| crystal | space group | case | functional | remark | result | experimental value |
|---|---|---|---|---|---|---|
| Ga<sub>2</sub>Zr<sub>6</sub>CN | No. 12 | 1/1 superlattice | SevenNet-0 (machine-learned potential) | - | arithmetic mean of the Voigt and Reuss shear moduli 36.87 GPa; Hill-averaged Young's modulus 100.1 GPa; frequency of the highest optical mode at Γ in the computed cell 541.5 cm-1; Poisson's ratio (Voigt–Reuss–Hill average) 0.358; polycrystalline longitudinal sound velocity 4.986 km/s; aggregate shear-wave velocity V<sub>S</sub> 2.344 km/s | - |
| SiSe2 | Ibam | - | HSE06+D3 | - | arithmetic mean of the Voigt and Reuss shear moduli 4.81 GPa; Hill-averaged Young's modulus 12.53 GPa; Poisson's ratio (Voigt–Reuss–Hill average) 0.302 | - |
| Cr4AlGa | P4/nmm | 2 + 2 superlattice | PET-OMat-S (machine-learned potential) | - | arithmetic mean of the Voigt and Reuss shear moduli 90.76 GPa; Hill-averaged Young's modulus 210.6 GPa; Poisson's ratio (Voigt–Reuss–Hill average) 0.160; polycrystalline longitudinal sound velocity 5.805 km/s; aggregate shear-wave velocity V<sub>S</sub> 3.693 km/s; Debye temperature (elastic) 518.5 K | - |
| AgCd<sub>4</sub> | No. 87 | - | PET-MAD-S 1.6 (machine-learned potential) | - | arithmetic mean of the Voigt and Reuss shear moduli 11.27 GPa; Hill-averaged Young's modulus 31.93 GPa; elastic stiffness coefficient c<sub>11</sub> 81.66 GPa; elastic stiffness coefficient c<sub>12</sub> 56.12 GPa; elastic stiffness coefficient c<sub>13</sub> 54.86 GPa; elastic stiffness coefficient c<sub>33</sub> 82.06 GPa | - |
| GaAlMg<sub>2</sub>Y<sub>2</sub>La<sub>2</sub> | No. 28 | 2/2 superlattice | PET-OMat-S (machine-learned potential) | - | arithmetic mean of the Voigt and Reuss shear moduli 21.69 GPa; Hill-averaged Young's modulus 55.56 GPa; Poisson's ratio (Voigt–Reuss–Hill average) 0.281; polycrystalline longitudinal sound velocity 3.936 km/s; aggregate shear-wave velocity V<sub>S</sub> 2.173 km/s; Debye temperature (elastic) 239.8 K | - |
| Sn<sub>2</sub>Sr<sub>6</sub>O | No. 164 | - | DFT (PBEsol) | - | arithmetic mean of the Voigt and Reuss shear moduli 18.46 GPa; Hill-averaged Young's modulus 46.33 GPa; elastic stiffness coefficient c<sub>11</sub> 68.46 GPa; elastic stiffness coefficient c<sub>12</sub> 15.37 GPa; elastic stiffness coefficient c<sub>13</sub> 11.64 GPa; elastic stiffness coefficient c<sub>33</sub> 69.54 GPa | - |
| PtNiSi | No. 129 | - | PET-OMat-S (machine-learned potential) | - | arithmetic mean of the Voigt and Reuss shear moduli 62.39 GPa; Hill-averaged Young's modulus 170.2 GPa; elastic stiffness coefficient c<sub>11</sub> 259.6 GPa; elastic stiffness coefficient c<sub>12</sub> 182.1 GPa; elastic stiffness coefficient c<sub>13</sub> 163.6 GPa; elastic stiffness coefficient c<sub>33</sub> 358.3 GPa | - |
| CoFe<sub>3</sub>Mo | No. 8 | - | MACE-MPA-0 (machine-learned potential) | - | arithmetic mean of the Voigt and Reuss shear moduli 66.60 GPa; Hill-averaged Young's modulus 179.6 GPa; Poisson's ratio (Voigt–Reuss–Hill average) 0.348; polycrystalline longitudinal sound velocity 5.737 km/s; aggregate shear-wave velocity V<sub>S</sub> 2.768 km/s; Debye temperature (elastic) 401.1 K | - |
| Pt<sub>4</sub>V | No. 87 | - | PET-OMat-S (machine-learned potential) | - | arithmetic mean of the Voigt and Reuss shear moduli 82.10 GPa; Hill-averaged Young's modulus 220.5 GPa; elastic stiffness coefficient c<sub>11</sub> 331.6 GPa; elastic stiffness coefficient c<sub>12</sub> 161.7 GPa; elastic stiffness coefficient c<sub>13</sub> 203.3 GPa; elastic stiffness coefficient c<sub>33</sub> 306.1 GPa | - |
| AuAg | No. 57 | 2/2 superlattice | r2SCAN meta-GGA | doubtful: differences from other cells or methods may come from unequal k-meshes, smearings or other settings | arithmetic mean of the Voigt and Reuss shear moduli 27.86 GPa; Hill-averaged Young's modulus 77.79 GPa | - |
| V<sub>4</sub>NbTa | No. 216 | - | SevenNet-l3i5 (machine-learned potential) | - | arithmetic mean of the Voigt and Reuss shear moduli 31.93 GPa; Hill-averaged Young's modulus 90.91 GPa; elastic stiffness coefficient c<sub>11</sub> 232.3 GPa; elastic stiffness coefficient c<sub>12</sub> 182.1 GPa; elastic stiffness coefficient c<sub>44</sub> 37.48 GPa; frequency of the highest optical mode at Γ in the computed cell 305.8 cm-1 | - |
| Pd<sub>4</sub>YCaSi<sub>2</sub>P<sub>2</sub> | No. 31 | 2/2 superlattice | SevenNet-l3i5 (machine-learned potential) | - | arithmetic mean of the Voigt and Reuss shear moduli 37.51 GPa; Hill-averaged Young's modulus 102.3 GPa; Poisson's ratio (Voigt–Reuss–Hill average) 0.363; polycrystalline longitudinal sound velocity 5.180 km/s; aggregate shear-wave velocity V<sub>S</sub> 2.399 km/s; Debye temperature (elastic) 312.0 K | - |
| ScGaGeTe | P2/m | 1 + 1 superlattice | PET-OMat-S (machine-learned potential) | - | arithmetic mean of the Voigt and Reuss shear moduli 18.10 GPa; Hill-averaged Young's modulus 48.72 GPa; Poisson's ratio (Voigt–Reuss–Hill average) 0.346; polycrystalline longitudinal sound velocity 3.731 km/s; aggregate shear-wave velocity V<sub>S</sub> 1.811 km/s; Debye temperature (elastic) 210.9 K | - |
| Mg<sub>3</sub>Pt | No. 221 | - | PET-OMat-S (machine-learned potential) | - | arithmetic mean of the Voigt and Reuss shear moduli 32.17 GPa; Hill-averaged Young's modulus 83.29 GPa; elastic stiffness coefficient c<sub>11</sub> 86.96 GPa; elastic stiffness coefficient c<sub>12</sub> 57.87 GPa; elastic stiffness coefficient c<sub>44</sub> 54.29 GPa; frequency of the highest optical mode at Γ in the computed cell 326.3 cm-1 | - |
| AgTi<sub>2</sub>Zr<sub>2</sub> | No. 65 | 1/1 superlattice | MACE-MPA-0 (machine-learned potential) | - | arithmetic mean of the Voigt and Reuss shear moduli 32.07 GPa; Hill-averaged Young's modulus 86.87 GPa; Poisson's ratio (Voigt–Reuss–Hill average) 0.354; polycrystalline longitudinal sound velocity 4.674 km/s; aggregate shear-wave velocity V<sub>S</sub> 2.220 km/s; Debye temperature (elastic) 275.3 K | - |
| CoSiGe | No. 125 | 2/2 superlattice | SevenNet-l3i5 (machine-learned potential) | - | arithmetic mean of the Voigt and Reuss shear moduli 50.00 GPa; Hill-averaged Young's modulus 134.3 GPa; Poisson's ratio (Voigt–Reuss–Hill average) 0.343; polycrystalline longitudinal sound velocity 5.623 km/s; aggregate shear-wave velocity V<sub>S</sub> 2.749 km/s; Debye temperature (elastic) 387.5 K | - |
| Pd3AuIn | C2/c | - | MACE-MPA-0 (machine-learned potential) | - | arithmetic mean of the Voigt and Reuss shear moduli 39.38 GPa; Hill-averaged Young's modulus 107.5 GPa; frequency of the highest optical mode at Γ in the computed cell 171.4 cm-1; Poisson's ratio (Voigt–Reuss–Hill average) 0.364; polycrystalline longitudinal sound velocity 3.847 km/s; aggregate shear-wave velocity V<sub>S</sub> 1.776 km/s | - |
| AlZn<sub>2</sub>Ca<sub>4</sub> | No. 166 | - | PET-OMat-S (machine-learned potential) | - | arithmetic mean of the Voigt and Reuss shear moduli 13.53 GPa; Hill-averaged Young's modulus 34.42 GPa; elastic stiffness coefficient c<sub>11</sub> 43.71 GPa; elastic stiffness coefficient c<sub>12</sub> 22.96 GPa; elastic stiffness coefficient c<sub>13</sub> 11.17 GPa; elastic stiffness coefficient c<sub>33</sub> 49.05 GPa | - |
| Cu<sub>3</sub>Hf<sub>2</sub> | No. 129 | - | SevenNet-0 (machine-learned potential) | - | arithmetic mean of the Voigt and Reuss shear moduli 27.74 GPa; Hill-averaged Young's modulus 78.07 GPa; elastic stiffness coefficient c<sub>11</sub> 156.8 GPa; elastic stiffness coefficient c<sub>12</sub> 128.9 GPa; elastic stiffness coefficient c<sub>13</sub> 128.1 GPa; elastic stiffness coefficient c<sub>33</sub> 178.9 GPa | Cu3Hf2 (amorphous): Young's modulus 120 GPa (metallic glass, compression test) |
| ZrSe<sub>2</sub> | No. 160 | - | r2SCAN+rVV10 | - | arithmetic mean of the Voigt and Reuss shear moduli 19.26 GPa; Hill-averaged Young's modulus 49.13 GPa; elastic stiffness coefficient c<sub>11</sub> 123.2 GPa; elastic stiffness coefficient c<sub>12</sub> 45.07 GPa; elastic stiffness coefficient c<sub>13</sub> 7.96 GPa; elastic stiffness coefficient c<sub>33</sub> 35.25 GPa | - |
| PtNiTi<sub>6</sub> | No. 200 | 1/1 superlattice | EAM (force field) | - | arithmetic mean of the Voigt and Reuss shear moduli 29.93 GPa; Hill-averaged Young's modulus 82.82 GPa; frequency of the highest optical mode at Γ in the computed cell 434.9 cm-1; Poisson's ratio (Voigt–Reuss–Hill average) 0.384; polycrystalline longitudinal sound velocity 4.855 km/s; aggregate shear-wave velocity V<sub>S</sub> 2.109 km/s | - |
| InAgAuCu | No. 11 | 2/2 superlattice | PET-OMAD-S (machine-learned potential) | - | arithmetic mean of the Voigt and Reuss shear moduli 28.39 GPa; Hill-averaged Young's modulus 78.46 GPa; Poisson's ratio (Voigt–Reuss–Hill average) 0.382; polycrystalline longitudinal sound velocity 3.495 km/s; aggregate shear-wave velocity V<sub>S</sub> 1.528 km/s; Debye temperature (elastic) 201.8 K | - |
| WVB<sub>4</sub> | No. 47 | 1/1 superlattice | PET-MAD-S 1.6 (machine-learned potential) | - | arithmetic mean of the Voigt and Reuss shear moduli 175.4 GPa; Hill-averaged Young's modulus 427.3 GPa; Poisson's ratio (Voigt–Reuss–Hill average) 0.218; polycrystalline longitudinal sound velocity 7.208 km/s; aggregate shear-wave velocity V<sub>S</sub> 4.329 km/s; Debye temperature (elastic) 706.4 K | - |
| Hg<sub>3</sub>S<sub>2</sub>Se | No. 9 | - | DFT (PBEsol) | - | arithmetic mean of the Voigt and Reuss shear moduli 15.17 GPa; Hill-averaged Young's modulus 41.80 GPa; Poisson's ratio (Voigt–Reuss–Hill average) 0.378; polycrystalline longitudinal sound velocity 3.158 km/s; aggregate shear-wave velocity V<sub>S</sub> 1.400 km/s; Debye temperature (elastic) 157.5 K | - |